Computed values

Calculations on Mg3BeGa5 in P321 with r2SCAN yield a signed distance to the hull of all other phases (positive above) of 47 meV per atom and a DOS(E<sub>F</sub>) of 0.18 per eV per atom.

Calculations on Mn3ScN4 in Pm-3m with r2SCAN yield a signed distance to the hull of all other phases (positive above) of 43 meV per atom and a DOS(E<sub>F</sub>) of 0.24 per eV per atom.

Calculations on cubic SnPd<sub>6</sub>La in Fm-3m, No. 225 with r2SCAN yield a signed distance to the hull of all other phases (positive above) of 19 meV per atom and a DOS(E<sub>F</sub>) of 0.27 per eV per atom.

With r2SCAN, we obtain for tetragonal TlIr<sub>6</sub>Sr<sub>2</sub>Ge<sub>2</sub>Si<sub>2</sub>As<sub>2</sub> in I4/mmm, No. 139 (remark: with spin-orbit coupling) a signed distance to the hull of all other phases (positive above) of 80 meV per atom.

Calculations on monoclinic Nb<sub>2</sub>Sr<sub>5</sub>O<sub>10</sub> in P2<sub>1</sub>, No. 4 with r²SCAN+rVV10 yield a signed distance to the hull of all other phases (positive above) of 44 meV per atom.

With r2SCAN, we obtain for ZnBe4O5 in P21 a signed distance to the hull of all other phases (positive above) of 36 meV per atom.

Calculations on Rb2ZnSiH6 in R-3m with r2SCAN yield a signed distance to the hull of all other phases (positive above) of 21 meV per atom.

With r²SCAN+rVV10, we obtain for orthorhombic AgLiF<sub>4</sub> in Cmc2<sub>1</sub>, No. 36 a signed distance to the hull of all other phases (positive above) of 39 meV per atom.